According to DD-r2SCAN, Cu on Ti's site in tetragonal SrTiO3 (I4/mcm) (net spin 0 μB at charge +1 and 1 μB at charge 0) (remark: depends on the cell's size; the host itself traps this carrier about as well; may include a distortion of the host itself) has a (0/+) thermodynamic transition level above the valence band edge of 0.83 eV and a (0/+) thermodynamic transition level below the conduction band edge of 2.93 eV. According to r2SCAN with HSE06 band edges + a polaron self-interaction correction, a Hf_Al center in cubic ordered AlSb0.125As0.875 (F-43m) (an ordered alloy, on the 16e site with 4 As neighbours at a mean 2.48 Å) (remark: spin-orbit coupling matters here, and is left out; less sure for a partly filled d or f shell; this method missed its lab check) has a (0/+) thermodynamic transition level above the valence band edge of 1.36 eV and a (0/+) thermodynamic transition level below the conduction band edge of 0.29 eV. According to HSE06 hybrid DFT, a Li_Be center in wurtzite beryllium oxide (net spin 2 μB at charge +1 and 1 μB at charge 0) has a (0/+) thermodynamic transition level above the valence band edge of 0.10 eV and a (0/+) thermodynamic transition level below the conduction band edge of 9.46 eV. According to HSE06 hybrid DFT, the N_O–F_O center in rhombohedral perovskite lanthanum aluminate (in its lowest form at each charge) (remark: its two charges lie on unlike sites or axes; not checked against measurements) has a (0/+) thermodynamic transition level above the valence band edge of 1.88 eV. At the r2SCAN+rVV10 on r2SCAN geometries level, amorphous GeS2 with one added Ni atom (mean over cells' lowest sites) (remark: not checked against measurements; a learned potential made the glass; the guest binds to a flaw of the glass in some cells; charge or spin leaves the guest in some cells) shows a (0/+) thermodynamic transition level above the valence band edge of 0.23 eV. At the DD-r2SCAN level, the N_i–Sn_Hf center in monoclinic hafnium oxide (in its lowest form at each charge) (remark: not checked against measurements) shows a (3−/−) thermodynamic transition level above the valence band edge of 4.27 eV, a pressure dependence of the (-1/-3) level above E_V, d(E_T − E_V)/dP of 18 meV/GPa and a pressure coefficient of the energy separation from the (-1/-3) level up to the CBM of -10 meV/GPa. At the HSE06 hybrid DFT level, Sc on Mo's site in 2H-MoTe2 (P63/mmc) (remark: less sure for a partly filled d or f shell; not checked against measurements) shows a (−/0) thermodynamic transition level above the valence band edge of 0.41 eV, a (−/0) thermodynamic transition level below the conduction band edge of 0.80 eV, a (2−/−) thermodynamic transition level above the valence band edge of 0.78 eV and a (2−/−) thermodynamic transition level below the conduction band edge of 0.43 eV. At the DD-RSH-CAM level, Fe on Al's site in Al2SbAs (P-4m2) (an ordered alloy) (remark: spin-orbit coupling matters here, and is left out; may be too deep; less sure for a partly filled d or f shell; this method missed its lab check) shows a (−/0) thermodynamic transition level above the valence band edge of 0.46 eV and a (−/0) thermodynamic transition level below the conduction band edge of 0.97 eV. At the DD-RSH-CAM level, a Gd_Sn center in rutile tin dioxide (P42/mnm) (remark: the carriers may be the host's own; a charge may not be stable; the host's gap may be too wide; this method missed its lab check; 4f levels left out) shows a (0/+) thermodynamic transition level above the valence band edge of 1.50 eV and a (0/+) thermodynamic transition level below the conduction band edge of 2.64 eV. At the DD-RSH-CAM level, a Pd_Mg center in cubic ordered Mg0.75Cd0.25Te (P-43m) (an ordered alloy) (remark: spin-orbit coupling matters here, and is left out; less sure for a partly filled d or f shell) shows a (0/+) thermodynamic transition level above the valence band edge of 0.50 eV, a (0/+) thermodynamic transition level below the conduction band edge of 2.85 eV, a (−/0) thermodynamic transition level above the valence band edge of 1.40 eV, a (−/0) thermodynamic transition level below the conduction band edge of 1.96 eV, a (2−/−) thermodynamic transition level above the valence band edge of 2.98 eV and a (2−/−) thermodynamic transition level below the conduction band edge of 0.37 eV. According to r2SCAN with HSE06 band edges, a P_i center in cubic aluminum arsenide (remark: a lower state may be missing; the guest may have taken a host atom's site; a charge may not be stable; an unsure finite-size correction; may be too deep) has a (+/3+) thermodynamic transition level above the valence band edge of 0.12 eV and a (+/3+) thermodynamic transition level below the conduction band edge of 1.97 eV. According to r2SCAN with HSE06 band edges, Ta on Si's site in Si2CN4 (Aea2) (remark: spin-orbit coupling matters here, and is left out; less sure for a partly filled d or f shell; the host's gap may be too narrow; this method missed its lab check) has a (0/+) thermodynamic transition level above the valence band edge of 3.27 eV, a (0/+) thermodynamic transition level below the conduction band edge of 2.51 eV, a (−/0) thermodynamic transition level above the valence band edge of 4.21 eV and a (−/0) thermodynamic transition level below the conduction band edge of 1.56 eV. According to DD-RSH-CAM, a K_i center in monoclinic Al7BN8 (Cm) (an ordered alloy) (remark: a lower state may be missing; the guest may have taken a host atom's site; the carriers may be the host's own; this method missed its lab check) has a (0/+) thermodynamic transition level above the valence band edge of 4.28 eV and a (0/+) thermodynamic transition level below the conduction band edge of 1.62 eV. According to DD-r2SCAN, the H_i–Ge_Si center in quartz (silica) (P3221) (in its lowest form at each charge) (remark: not checked against measurements) has a (−/+) thermodynamic transition level above the valence band edge of 6.61 eV, a pressure dependence of the (+1/-1) level above E_V, d(E_T − E_V)/dP of 115 meV/GPa and a pressure coefficient of the energy separation from the (+1/-1) level up to the CBM of 14 meV/GPa. At the DD-RSH-CAM level, a F_Te center in rhombohedral Bi3SbTe6 (R-3m) (an ordered alloy, on the 3a site with 6 Bi neighbours at a mean 3.26 Å) (remark: spin-orbit coupling matters here, and is left out; a charge may not be stable; this method missed its lab check) shows a (−/+) thermodynamic transition level above the valence band edge of 0.48 eV and a (−/+) thermodynamic transition level below the conduction band edge of 0.08 eV. At the DD-RSH-CAM level, interstitial Ag in HfZrO4 (Cmmm) (remark: a lower state may be missing; the carriers may be the host's own; less sure for a partly filled d or f shell; this method missed its lab check) shows a (2+/3+) thermodynamic transition level above the valence band edge of 1.53 eV, a (2+/3+) thermodynamic transition level below the conduction band edge of 4.99 eV, a (+/2+) thermodynamic transition level above the valence band edge of 2.20 eV, a (+/2+) thermodynamic transition level below the conduction band edge of 4.32 eV, a (−/+) thermodynamic transition level above the valence band edge of 5.52 eV and a (−/+) thermodynamic transition level below the conduction band edge of 1.00 eV. At the r2SCAN meta-GGA level, the H_i–Na_Ca center in cubic calcium fluoride (CaF2) (Fm-3m) (in its lowest form at each charge) (remark: one charge would lose its carrier to a band; not checked against measurements) shows a (0/+) thermodynamic transition level above the valence band edge of -0.19 eV, a pressure dependence of the (+1/0) level above E_V, d(E_T − E_V)/dP of -15 meV/GPa and a pressure coefficient of the energy separation from the (+1/0) level up to the CBM of 82 meV/GPa. According to HSE06 hybrid DFT, the N_O–Mg_Al center in theta-alumina (in its lowest form at each charge) (remark: its two charges lie on unlike sites or axes; not checked against measurements) has a (0/+) thermodynamic transition level above the valence band edge of 1.53 eV, a pressure dependence of the (+1/0) level above E_V, d(E_T − E_V)/dP of -2 meV/GPa and a pressure coefficient of the energy separation from the (+1/0) level up to the CBM of 47 meV/GPa. At the DD-RSH-CAM level, a Pd_Ga center in zinc-blende gallium phosphide (remark: less sure for a partly filled d or f shell) shows a (0/+) thermodynamic transition level above the valence band edge of 0.44 eV, a (0/+) thermodynamic transition level below the conduction band edge of 1.87 eV, a (−/0) thermodynamic transition level above the valence band edge of 0.68 eV, a (−/0) thermodynamic transition level below the conduction band edge of 1.63 eV, a (2−/−) thermodynamic transition level above the valence band edge of 1.57 eV and a (2−/−) thermodynamic transition level below the conduction band edge of 0.74 eV. According to dielectric-dependent range-separated hybrid r2SCAN, free-standing 2H-MoS2 monolayer with an adsorbed Mn atom (remark: a charge is only barely stable; such values missed their lab check) has a (+/2+) thermodynamic transition level above the valence band edge of 0.04 eV, a (+/2+) thermodynamic transition level below the conduction band edge of 2.72 eV and a Fermi-level position of the +2/+1 charge-state transition, with the vacuum level as zero of -6.62 eV. According to HSE06 hybrid DFT, a S_O center in orthorhombic lead zirconate (on the 4f site with 2 Zr neighbours at a mean 2.05 Å) (remark: a charge may not be stable; a lower state may be missing; the host's gap is unsure) has a (2−/0) thermodynamic transition level above the valence band edge of 3.75 eV and a (2−/0) thermodynamic transition level below the conduction band edge of 0.17 eV. According to HSE06 hybrid DFT, Ce on Dy's site in Dy2O3 (Ia-3) (on the 8a site with 6 O neighbours at a mean 2.28 Å) (remark: less sure for a partly filled d or f shell; the host's gap may be too narrow; not checked against measurements) has a (0/+) thermodynamic transition level above the valence band edge of 3.19 eV and a (0/+) thermodynamic transition level below the conduction band edge of 2.27 eV. According to HSE06 hybrid DFT, a Se_O center in tetragonal lead titanate (P4mm) (on the 1b site with 1 Ti neighbours at a mean 1.76 Å) (remark: an unsure finite-size correction; the host's gap is unsure) has a (+/6+) thermodynamic transition level above the valence band edge of 0.61 eV and a (+/6+) thermodynamic transition level below the conduction band edge of 2.51 eV. At the HSE06 hybrid DFT level, a Ba_B center in zinc-blende boron phosphide (remark: not checked against measurements) shows a (−/0) thermodynamic transition level above the valence band edge of 1.14 eV and a (−/0) thermodynamic transition level below the conduction band edge of 0.82 eV. At the HSE06 hybrid DFT level, a Rh_Mg center in periclase (magnesium oxide) (in its lowest form at each charge) (remark: not checked against measurements) shows a (0/+) thermodynamic transition level above the valence band edge of 3.73 eV, a pressure dependence of the (+1/0) level above E_V, d(E_T − E_V)/dP of 19 meV/GPa and a pressure coefficient of the energy separation from the (+1/0) level up to the CBM of 46 meV/GPa. At the DD-r2SCAN level, the H_i–B_Al center in w-aluminum nitride (net spin 1 μB at charge 0 and 0 μB at charge -1, in a metastable form at charge 0) (remark: one charge is never the lowest (negative U)) shows a (−/0) thermodynamic transition level above the valence band edge of 2.46 eV and a (−/0) thermodynamic transition level below the conduction band edge of 4.19 eV. At the DD-RSH-CAM level, a Sc_Ge center in triclinic ordered GeSe0.75S0.25 (P-1) (an ordered alloy, on the 2i site with 1 S + 2 Se neighbours at a mean 2.53 Å) (remark: a less sure level; may be too deep; less sure for a partly filled d or f shell; this method missed its lab check) shows a (0/+) thermodynamic transition level above the valence band edge of 1.22 eV and a (0/+) thermodynamic transition level below the conduction band edge of 0.19 eV. According to HISS, the O_i–F_i center in diamond cubic silicon (net spin 1 μB at charge 0 and 0 μB at charge -1, in a metastable form at charge -1) (remark: one charge is never the lowest (negative U); one charge would lose its carrier to a band; this method missed its lab check) has a (−/0) thermodynamic transition level above the valence band edge of 1.53 eV and a (−/0) thermodynamic transition level below the conduction band edge of -0.11 eV. According to r2SCAN meta-GGA, an Ag_Zn center in zinc-blende ZnS (net spin 2 μB at charge +1 and 1 μB at charge 0) (remark: one charge would lose its carrier to a band; depends on the cell's size; this method missed its lab check) has a (0/+) thermodynamic transition level above the valence band edge of -0.01 eV and a (0/+) thermodynamic transition level below the conduction band edge of 2.72 eV. At the PBEsol on r2SCAN geometries level, amorphous La2Si2O7 with one added Ag atom (mean over cells' lowest sites) (remark: not checked against measurements; a learned potential made the glass) shows a (+/2+) thermodynamic transition level above the valence band edge of 0.34 eV and a (−/+) thermodynamic transition level above the valence band edge of 2.91 eV. According to r2SCAN with HSE06 band edges, I on P's site in InAlP2 (P-4m2) has a (0/2+) thermodynamic transition level above the valence band edge of 1.80 eV and a (0/2+) thermodynamic transition level below the conduction band edge of 0.47 eV. At the DD-r2SCAN level, the Zn_Ga–Mg_Ga center in beta-gallium oxide (in its lowest form at each charge) (remark: the spin is unsure; not checked against measurements) shows a (−/0) thermodynamic transition level above the valence band edge of 1.70 eV, a pressure dependence of the (0/-1) level above E_V, d(E_T − E_V)/dP of -10 meV/GPa and a pressure coefficient of the energy separation from the (0/-1) level up to the CBM of 55 meV/GPa.